Calculations on Ir incorporated on the Al sublattice (Ir_Al) in ordered AlSb0.125As0.875 in F-43m, no. 216 (an ordered alloy, on the 16e site with 3 As + 1 Sb neighbours at a mean 2.49 Å, in the growth that favours it most, with chemical potentials relative to the elements of -1.58 eV for Ir and -0.53 eV for Al) with r2SCAN with HSE06 band edges (remark: not checked against measurements) yield a formation energy (charge +2, Fermi level at VBM) of 2.70 eV, a formation energy (charge +1, Fermi level at VBM) of 2.96 eV, a formation energy (charge 0, Fermi level at VBM) of 3.74 eV, a formation energy (charge -1, Fermi level at VBM) of 5.09 eV, a formation energy (charge -2, Fermi level at VBM) of 7.05 eV and a formation energy (charge -3, Fermi level at VBM) of 8.94 eV.
Calculations on interstitial Ru (Ru_i) in ordered Mg0.125Zn0.875Se in F-43m, no. 216 (an ordered alloy, in the growth that favours it most, with chemical potentials relative to the elements of 0 eV for Ru) with r2SCAN with HSE06 band edges (remark: a lower state may be missing; not checked against measurements) yield a formation energy (charge +2, Fermi level at VBM) of 1.01 eV, a formation energy (charge +1, Fermi level at VBM) of 2.00 eV, a formation energy (charge 0, Fermi level at VBM) of 3.62 eV, a formation energy (charge -1, Fermi level at VBM) of 6.46 eV, a formation energy (charge -2, Fermi level at VBM) of 9.21 eV and a formation energy with the Fermi level at midgap of 3.25 eV.
With r2SCAN with HSE06 band edges, we obtain for Ir incorporated on the Nb sublattice (Ir_Nb) in ζ-diniobium pentoxide (in the growth that favours it most, with chemical potentials relative to the elements of -0.66 eV for Ir and -7.36 eV for Nb) (remark: not checked against measurements) a formation energy (charge -2, Fermi level at VBM) of 6.41 eV and a formation energy with the Fermi level at midgap of 1.48 eV.
With r2SCAN with HSE06 band edges, we obtain for interstitial Si (Si_i) in B4C (tetraboron carbide) in Cm, no. 8 (in the growth that favours it most, with chemical potentials relative to the elements of -0.08 eV for Si) (remark: a lower state may be missing; not checked against measurements) a formation energy (charge -3, Fermi level at VBM) of 15.69 eV.
Calculations on Zr incorporated on the Mg sublattice (Zr_Mg) in ordered Mg0.75Cd0.25Te in P-43m, no. 215 (an ordered alloy, in the growth that favours it most, with chemical potentials relative to the elements of -1.17 eV for Zr and -1.02 eV for Mg) with r2SCAN+rVV10 with HSE06 band edges (remark: not checked against measurements) yield a formation energy (charge +2, Fermi level at VBM) of -0.96 eV, a formation energy (charge +1, Fermi level at VBM) of 0.22 eV, a formation energy (charge 0, Fermi level at VBM) of 2.17 eV, a formation energy (charge -1, Fermi level at VBM) of 4.98 eV, a formation energy (charge -2, Fermi level at VBM) of 8.10 eV and a formation energy with the Fermi level at midgap of 1.59 eV.
Calculations on interstitial Pt (Pt_i) in molybdenite (moly disulfide) in P6_3/mmc, no. 194 (in the growth that favours it most, with chemical potentials relative to the elements of -0.09 eV for Pt) with r2SCAN+rVV10 with HSE06 band edges (remark: a lower state may be missing; the defect may not keep this charge in a larger cell; not checked against measurements) yield a formation energy (charge -1, Fermi level at VBM) of 4.16 eV.
Calculations on Ni incorporated on the Al sublattice (Ni_Al) in ordered In0.5Al0.5P in P-4m2, no. 115 (in the growth that favours it most, with chemical potentials relative to the elements of -0.66 eV for Ni and -1.19 eV for Al) with r2SCAN with HSE06 band edges (remark: the defect may not keep this charge in a larger cell; not checked against measurements) yield a formation energy (charge +3, Fermi level at VBM) of 2.33 eV.
Calculations on Pt incorporated on the Ta sublattice (Pt_Ta) in LiNbO3-type lithium metatantalate (in the growth that favours it most, with chemical potentials relative to the elements of -0.04 eV for Pt and -8.51 eV for Ta) with r2SCAN with HSE06 band edges (remark: not checked against measurements) yield a formation energy (charge -3, Fermi level at VBM) of 12.48 eV and a formation energy with the Fermi level at midgap of 1.04 eV.
Calculations on Sb incorporated on the Ba sublattice (Sb_Ba) in rhombohedral barium metatitanate (in the growth that favours it most, with chemical potentials relative to the elements of 0 eV for Sb and -4.54 eV for Ba) with r2SCAN with HSE06 band edges (remark: not checked against measurements) yield a formation energy (charge +3, Fermi level at VBM) of -3.93 eV, a formation energy (charge +2, Fermi level at VBM) of -2.91 eV, a formation energy (charge +1, Fermi level at VBM) of -2.09 eV and a formation energy with the Fermi level at midgap of -0.11 eV.
Calculations on Br incorporated on the N sublattice (Br_N) in ordered Sc0.125Al0.875N in Cm, no. 8 (an ordered alloy, on the 2a site with 4 Al neighbours at a mean 1.94 Å, in the growth that favours it most, with chemical potentials relative to the elements of -2.19 eV for Br and -3.05 eV for N) with r2SCAN with HSE06 band edges + a polaron self-interaction correction (remark: the host itself is unstable; the chemical potentials are unsure; not converged with the cell's size; not checked against measurements) yield a formation energy (charge +1, Fermi level at VBM) of 1.82 eV.
With HSE, we obtain for interstitial B (B_i) in Dy2O3 (dysprosium sesquioxide) in Ia-3, no. 206 (with the pure elements as reservoirs) (remark: a lower state may be missing; the guest's 4f shell is frozen; not checked against measurements) a formation energy (charge -2, Fermi level at VBM) of 13.64 eV and a formation energy (charge -3, Fermi level at VBM) of 19.08 eV.
With r2SCAN+rVV10 with HSE06 band edges + a hydrogenic model with r2SCAN's band mass, we obtain for Ag on Sb's site in rhombohedral Sb2Te3 in R-3m (in the growth that favours it most, with chemical potentials relative to the elements of -0.12 eV for Ag and -0.33 eV for Sb) (remark: an unsure finite-size correction; not checked against measurements) a formation energy (charge 0, Fermi level at VBM) of 0.14 eV and a formation energy (charge -1, Fermi level at VBM) of 0.14 eV.
With r2SCAN+rVV10 with HSE06 band edges, we obtain for As incorporated on the Mg sublattice (As_Mg) in ordered Mg0.5Zn0.5Se in P-4m2, no. 115 (an ordered alloy, in the growth that favours it most, with chemical potentials relative to the elements of 0 eV for As and -2.72 eV for Mg) (remark: an unsure finite-size correction; not checked against measurements) a formation energy (charge +3, Fermi level at VBM) of -0.39 eV.
Calculations on B incorporated on the Te sublattice (B_Te) in BiSbTe3 in P2/m, no. 10 (an ordered alloy, on the 2n site with 1 Sb + 2 Bi neighbours at a mean 3.04 Å, in the growth that favours it most, with chemical potentials relative to the elements of 0 eV for B and -0.22 eV for Te) with r2SCAN+rVV10 with HSE06 band edges (remark: an unsure finite-size correction; not checked against measurements) yield a formation energy (charge -1, Fermi level at VBM) of 3.67 eV, a formation energy (charge -2, Fermi level at VBM) of 4.13 eV, a formation energy (charge -3, Fermi level at VBM) of 4.57 eV and a formation energy with the Fermi level at midgap of 3.37 eV.
Calculations on interstitial Mn in Cu2O in Pn-3m (with the pure elements as reservoirs) with HSE (remark: a lower state may be missing; a hybrid suits this metal reservoir poorly; not checked against measurements) yield a formation energy (charge +2, Fermi level at VBM) of -0.35 eV.
Calculations on Zn on Ga's site in luzonite Ga3AlAs4 in P-43m (an ordered alloy, in the growth that favours it most, with chemical potentials relative to the elements of -0.22 eV for Zn and -0.68 eV for Ga) with r2SCAN with HSE06 band edges (remark: not checked against measurements) yield a formation energy (charge -1, Fermi level at VBM) of 0.68 eV and a formation energy with the Fermi level at midgap of -0.16 eV.